Computed values

## α-cristobalite SiO₂(101) terminated by 4.9 non-geminal single silanol groups per nm², reaction O-WCl4* + ZnEt2 → O-WEtCl3* + ZnEtCl (ligand swap with a co-reactant; following O-H* + WCl5 → O-WCl4* + HCl; the grafted W is bonded to one O and one OH of the surface), 1.63 nm² supercell
transition-state theory on rev-vdW-DF2//r²SCAN+rVV10 results
remark: not checked against measurements
log10 of the rate constant of crossing the barrier in s⁻¹ (from the adsorbed state, 100 °C): 10.2
log10 of the rate constant of crossing the barrier in s⁻¹ (from the adsorbed state, 200 °C): 10.8
log10 of the rate constant of crossing the barrier in s⁻¹ (from the adsorbed state, 300 °C): 11.2
log10 of the rate constant of crossing the barrier in s⁻¹ (from the adsorbed state, 400 °C): 11.5

## β-phase Si₃N₄ (0001) surface functionalized with NH₂ at 6.0 groups/nm² and NH at 6.0 groups/nm², etch step (*N)2(*NH)Si(CH3) + HF(g) + H2O(g) → (*N)2(*NH)SiF + CH4(g) + H2O(g) (HF replacing CH3, with H2O as the proton's relay), cell area 1.50 nm²
transition-state theory on r²SCAN+rVV10 results
remark: this method missed its lab check on barriers; a proton is already shared or passed in the adsorbed state
log10 of the rate constant of crossing the barrier in s⁻¹ (from the adsorbed state, 25 °C): -19.8
log10 of the rate constant of crossing the barrier in s⁻¹ (from the adsorbed state, 250 °C): -6.0
log10 of the rate constant of crossing the barrier in s⁻¹ (from the adsorbed state, 600 °C): 1.4